Q: What does r2SCAN+rVV10 give for Bi₇Te₈Se₂Cl₂ [R-3m, #166]?
A: The E_form is -0.41 eV/atom.

Task: estimate the r2SCAN result for SrMgB₂O₅ [P2₁, #4].
Answer: E_form -2.91 eV/atom

Q: What does PBEsol give for Ca₃Cu₄Si₂ [Cmmm, #65]?
A: The E_form is -0.24 eV/atom.

Task: estimate the HSE06 result for LiCaZnAlO4 [I-4].
Answer: E_form -2.51 eV/atom

Q: What does r2SCAN give for YMoTlB₃ [P-3m1, #164]?
A: The E_form is -0.31 eV/atom.

Q: What does r2SCAN give for perovskite neodymium scandium oxide?
A: The E_form is -3.79 eV/atom.

Q: What does HSE06 give for Mg₂NiW₂TeO₁₂ [P2/c, #13]?
A: The E_form is -2.02 eV/atom.

Q: What does r2SCAN+rVV10 give for Co₂₄TaSe₅₀ [P-3m1, #164]?
A: The E_form is -0.33 eV/atom.

Task: estimate the r2SCAN result for SmAu2Si2 [I4/mmm].
Answer: E_form -0.65 eV/atom

Task: estimate the r2SCAN result for Ag4Cd2Al3 [P63/mmc].
Answer: E_form -0.03 eV/atom

Task: estimate the r2SCAN result for FeWN₂ [P6₃/mmc, #194].
Answer: E_form -0.33 eV/atom

Q: What does r2SCAN+U give for InVI₃ [Cmcm, #63]?
A: The E_form is -0.64 eV/atom.

Experiment gives SnSe2 (P-3m1) a formation enthalpy of -124.7 kJ/mol (298 K).
Q: What does r2SCAN give for stannic selenide [Pna2₁, #33]?
A: The E_form is -0.37 eV/atom.

Task: estimate the HSEsol result for CuAl₃₁Sn₁₆Te₁₆ [P2, #3].
Answer: E_form -0.15 eV/atom

Q: What does r2SCAN+rVV10 give for Li₂NbO₃ [Immm, #71]?
A: The E_form is -2.58 eV/atom.

Task: estimate the r2SCAN+rVV10 result for FrAt [Pm-3m].
Answer: E_form -1.56 eV/atom

Task: estimate the r2SCAN+rVV10 result for Bi16O7SF32 [P1].
Answer: E_form -2.34 eV/atom

Q: What does r2SCAN give for CoGeAs₂ [Cmce, #64]?
A: The E_form is 0.11 eV/atom.

Task: estimate the r2SCAN result for Hf2ZrSn2N2 [P63/mmc].
Answer: E_form -1.09 eV/atom

Task: estimate the r2SCAN+rVV10 result for Ga4Al5Sb9 [P3m1].
Answer: E_form -0.22 eV/atom

Task: estimate the r2SCAN+rVV10 result for fcc elemental sodium.
Answer: E_form 0.00 eV/atom

Q: What does r2SCAN+rVV10 give for BaTeSe₂ [P-42₁m, #113]?
A: The E_form is -1.28 eV/atom.

Task: estimate the r2SCAN result for Zn₅InTe₆ [R3m, #160].
Answer: E_form -0.52 eV/atom

Task: estimate the r2SCANh result for Y₁₁Al₂₃Ge₂N₃₆ [P1, #1].
Answer: E_form -1.55 eV/atom